First-principles data

We ran r2SCAN+rVV10 on the band of the bend of CH bonded to two C and Ru (mixed with the bend of CH bonded to two C; the 3rd highest in wavenumber of 6 such; 3 modes per cell) at the reacting site after the step RuCp2 → Ru(C5H5)* + C5H5* on clean Al(111) (computational cell 1.1 nm² in area) (remark: such values missed their lab check in r2SCAN+rVV10; the product may have lower forms) and found that its mean harmonic wavenumber weighted by IR intensity is 1065 1/cm. We ran LAK on r2SCAN geometries on an In atom (bonded to 5 O at 2.03 to 2.28 Å) in non-crystalline In-Zn oxide of metal composition In:Zn = 1:2 (defect-free, melt-quenched sample 4) (remark: such values missed their lab check, which had only other elements; a learned potential made the glass) and found that its ¹¹⁵In C_Q is 124 MHz. We ran r2SCAN+rVV10 on rescaled rev-vdW-DF2 geometries on Ni in place of one Si atom in the top plane of the Si/Ti-terminated TiSi(210) surface (axes b < c < a) (remark: the same calculation in rev-vdW-DF2 missed its lab check on pure metals) and found that its substitutional incorporation energy of Ni from its ferromagnetic elemental solid, with the displaced Si placed in solid Si is 2.04 eV and its impurity segregation energy, E(this site) − E(same site type 5.0 Å deep) is 1.10 eV. We ran DFT-HSE06 on an O vacancy with 2 N in place of 2 O beside it near the interface of Al2O3 on GaN(0001) (0.8 Å from the Ga-face GaN (0001) interface (interface 1) into the amorphous Al2O3) (remark: one site in one model; its depth differs with its charge) and found that its net spin polarization N↑ − N↓ in charge state -1 is 1 μB and its Hirshfeld spin population of the most spin-polarized atom, Ga, charge state -1 is 0.43 μB. When an O vacancy with one H 2.5 Å away (charge 0; as H on metal; the missing O was bonded to 2 In and 2 Zn; the metals nearest to the vacant site are In at 2.3 Å, Zn at 2.4 Å, Zn at 2.4 Å, In at 2.8 Å and Zn at 2.9 Å) in amorphous InGaZnO4 is calculated with DFT-r2SCAN (remark: not checked against measurements; a learned potential made the glass; it may ionize in a larger cell; this form is never the stable one in HSE06), the rms width of the whole ESR spectrum from In, Ga and H hyperfine coupling is 538.6 mT, the root-mean-square width of the entire electron spin resonance spectrum arising from indium, gallium and hydrogen hyperfine interactions (neglecting the nucleus that broadens it most) is 51.7 mT and the spin participation number divided by the number of atoms in the cell (N ≈ 170) is 0.060. When an O atom (bonded to 3 Ga; 2.58 Å from the defect) at an O vacancy holding one H (charge +1; as H on metal; the missing O was bonded to 1 In and 3 Ga; nearest metals Ga at 1.9 Å, Ga at 2.1 Å, Ga at 2.5 Å, In at 2.5 Å and Ga at 3.2 Å) in a-In–Ga–Zn–O with cation ratio In:Ga:Zn = 1:4:1 is calculated with DFT-r2SCAN (remark: such values missed their lab check; a learned potential made the glass), the ¹⁷O C_Q is 5.34 MHz and the EFG tensor asymmetry is 0.12. When a Zn atom (bonded to 4 O at 1.92 to 2.05 Å) (the lower in coupling of 2 such) in amorphous Ga-Zn oxide (Ga:Zn = 1:5) (defect-free, quenched sample 6) is calculated with r2SCAN with semicore states (remark: such values missed their lab check; a learned potential made the glass), the C_Q(⁶⁷Zn) is 12.7 MHz. We ran DFT-r2SCAN on vacancy-mediated Hf diffusion in Os (P6_3/mmc) (Os-site substitutional–vacancy pair, vacancy also on the Os site) and found that its Bader charge on Hf in the most stable configuration is 1.72 e, its m_Hf, lowest-energy state is 0 μB, its defect relaxation volume in the ground state is 1.3 Å³ and its shortest Hf-Os distance in the lowest-energy state is 2.68 Å. When an ordered monolayer of the thiol C11H24OS (R-SH → RS* + H*, R = 11-hydroxyundecyl, H* on a surface anion) on adsorbate-free monoclinic ZrO2(-111) surface is calculated with r2SCAN+rVV10 on rev-vdW-DF2 geometries (remark: this kind of calculation missed its lab check; at one density or more, protons moved, so the layer isn't quite the equation's product), the grafting density that minimizes the energy per molecule (candidates 2.25 and 4.51) is 2.25 molecules/nm². When the reaction NiCp2(g) + 43/4 O2(g) → Ni(s) + 10 CO2(g) + 7/2 H2(g) + 3/2 H2O(g) is calculated with ωB97M-V with measured sublimation enthalpies (remark: this method missed its lab check), the ΔH_rxn(298 K) is -46.90 eV. When the point defect Br(i) in Cu (Fm-3m) (another low-energy site, Br kicks out an Cu and takes its site, Br next to 9 Cu, host Cu displaced off lattice sites, 0.53 Å from the nearest ideal Cu site) is calculated with DFT-r2SCAN, the lowest of the three local vibrational mode energies of Br (host atoms fixed) is 17 meV, the energy quantum of the second-highest of the three localised bromine vibrations with the host held fixed is 18 meV and the energy of the highest of the three local vibrational modes of Br in a frozen host lattice is 25 meV. We ran RPBE on Si DB with Si_2O backbonding near the HfSiO4/Si(001) interface (0.7 Å into the Si from interface 1, the upper (001) face of Si against HfSiO4, total charge 0, reaction: Si-H + H′2 → Si-H′ + HH′) (remark: one path at one site in one model; the products have a lower arrangement; the same calculation in HSE06 missed its lab check) and found that its E_TS − E_FS is 1.82 eV and its ΔE = E_final − E_initial is 0.21 eV. We ran PBEsol on r2SCAN geometries on Pt on Al's site in AuAl2 (Fm-3m) (remark: not checked against measurements) and found that its defect formation energy of dissolved Pt, chemical potentials fixed by bulk Pt and bulk Al is 0.55 eV. When an Al atom (bonded to 5 O at 1.84 to 2.12 Å and 1 As at 2.73 Å; bonded to the added O; 1.4 Å into the amorphous Al2O3 from the interface) at an As dangling bond (backed by one Al, one Ga and one In) with added OH (charge -1; spin moment 1 μB; 0.1 Å into the In0.5Ga0.5As from the interface) in a stack of As-terminated In0.5Ga0.5As(001) capped with Al2O3 is calculated with PBEsol ΔSCF on HSE06 geometries (remark: atoms' shifts narrowly missed their lab check; one small model of the interface; the alloy is an ordered stand-in; the mean of any spin-split line; the passivant doesn't stay bonded at the defect; the defect has rebonded away from its first site; the frozen core made Al's shifts 12% off in test molecules), the XPS binding-energy shift of Al 2p from the same atom's defect-free value is -0.43 eV. We ran PBEsol on HSE06 geometries on the point defect Sc(Hf) in ordered Hf0.5Zr0.5O2 (Pc) (polar orthorhombic phase, Hf and Zr in alternate (001) planes, charge 0, spin 1/2, about C1 symmetry, nucleus: Hf with 7 O at 2.03 to 2.25 Å, 2.25 Å from the atom with the most spin) (remark: a lower, rearranged state exists; the isotropic part lacks core polarization) and found that its isotropic hyperfine coupling constant of ¹⁷⁷Hf is -11.7 MHz and its axial part (A∥ − A_iso)/2 of the ¹⁷⁷Hf hyperfine tensor is -0.34 MHz. We ran HISS on the point defect P(Si) in sinoite (Si2N2O) (overall spin moment 1 μB when the defect charge is 0, 0 μB when it is -1) (remark: one charge is never the lowest (negative U); it has rearranged away from the named sites; one vibration describes it poorly; from an extrapolated curve; such barriers missed their lab check, and real ones can be far lower) and found that its classical barrier to hole trapping by the defect in charge state -1, from configuration-coordinate curves is 1.06 eV.